Calculated properties

| Formula | System | Theory | Remark | Aluminum-27 nuclear quadrupole coupling eQV_zz/h [MHz] | net spin within the atom's Voronoi cell [electrons] |
|---|---|---|---|---|---|
| α-Al2O3 | fluorine-vacancy pair (F_O–V_Al), charge 0, spin 1, about C1 symmetry, nucleus: Al with 6 O at 1.84 to 2.00 Å, 1.87 Å from the atom with the most spin | DD-PBE0 on HSE06 geometries | - | -2.19 | -0.005 |
| AlN | germanium dopant on an aluminum site, charge 0, spin 1/2, about Cs symmetry, nucleus: Al with 4 N at 1.89 to 1.91 Å, 2.94 Å from the atom with the most spin, mean of 2 alike | r2SCAN on HSE06 geometries | this charge is never the stable one | -1.84 | 0.023 |